Calculated properties

| Crystal | Space group | System | Functional | Remark | Result |
|---|---|---|---|---|---|
| Sc₂CuC₂ | C2/m, monoclinic | - | SG4 | - | density of states within about 0.4 eV of the Fermi level 0.485 states/eV per atom |
| MnPd₃Ga₂ | P4/mmm, tetragonal | neutral Mn-on-Ga antisite, 24-atom cell | GGA-PBEsol | - | density of states within about 0.4 eV of the Fermi level 0.476 states/eV per atom; spin polarisation near the Fermi level -21.09 %; net spin moment of the cell 21.13 μB; largest spin moment on one atom 3.933 μB |
| La₂IrRu₂Ni | C2/m, monoclinic | - | LAK | - | density of states within about 0.4 eV of the Fermi level 0.750 states/eV per atom |
| Mg₂Cu₃Ge | P6₃/mmc, hexagonal | - | HSE | - | density of states within about 0.4 eV of the Fermi level 0.170 states/eV per atom |
| MgTiRh4Zn2 | P4/mmm | Ga substituting for Zn (site 1 of 2), 1 in 8 | GGA-PBEsol | - | density of states within about 0.4 eV of the Fermi level 0.380 states/eV per atom |
| CaRh₃GaGe | P-6m2, hexagonal | neutral Ga-on-Ge antisite, 36-atom cell | r²SCAN | - | density of states within about 0.4 eV of the Fermi level 0.456 states/eV per atom |
| neptunium disilicide (NpSi₂) | C2/c, monoclinic | neutral Si self-interstitial, 24-atom cell | rVV10 | - | density of states within about 0.4 eV of the Fermi level 1.429 states/eV per atom; spin polarisation near the Fermi level 1.63 %; net spin moment of the cell 0.567 μB; largest spin moment on one atom 3.322 μB |
| Sc2IrInO8 | Cmmm | neutral Ir-on-Sc antisite, 24-atom cell | r²SCAN | - | density of states within about 0.4 eV of the Fermi level 0.476 states/eV per atom |
| Hf₄PdCu | P4/mmm, tetragonal | neutral Pd-on-Cu antisite, 54-atom cell | DFT-LDA | - | density of states within about 0.4 eV of the Fermi level 0.655 states/eV per atom |
| La3Pt2In3 | P-62m | Ca substituting for La, 1 in 9 | HSE | - | density of states within about 0.4 eV of the Fermi level 0.512 states/eV per atom |
| Zr₃In₂Al | P4/mmm, tetragonal | substitutional Sn impurity at the Al site, 1 in 4 | GGA-PBEsol | - | density of states within about 0.4 eV of the Fermi level 0.675 states/eV per atom |
| MgMn₂Pd₅ | C2/m, monoclinic | substitutional Zn impurity at the Pd site (next to 2 Mg, 4 Mn and 6 Pd), 1 in 20 | HSE | - | density of states within about 0.4 eV of the Fermi level 0.261 states/eV per atom; net spin moment of the cell 0.086 μB; largest spin moment on one atom 4.434 μB |
| TiCrN2 | P-3m1 | Sn substituting for Cr (site 1 of 2), 1 in 12 | TM | not the ground state | density of states within about 0.4 eV of the Fermi level 0.350 states/eV per atom; spin polarisation near the Fermi level 4.86 %; net spin moment of the cell 28.4 μB; largest spin moment on one atom 2.759 μB |
| MoPtNi₄ | F-43m, cubic | substitutional Cu impurity at the Ni site, 1 in 16 | GGA-PBEsol | - | density of states within about 0.4 eV of the Fermi level 1.002 states/eV per atom |
| Ba₂TiNbO₆ | Fm-3m, cubic | neutral Ba self-interstitial, 30-atom cell | r2SCAN+rVV10+SOC | - | density of states within about 0.4 eV of the Fermi level 0.240 states/eV per atom |
| MgRh₂Al | P4/mmm, tetragonal | substitutional Cd impurity at the Mg site, 1 in 8 | r2SCAN+SOC | - | density of states within about 0.4 eV of the Fermi level 0.298 states/eV per atom |